DFT results

DFT-r2SCAN run on (010)-oriented SnP4O12 surface in Pbcn, SnP2O4 termination above 2 O finished: offset of the empty surface band minimum below the bulk CBM = 0.58 eV, isotropic part of the surface stress tensor (positive for tension) = 0.2 N/m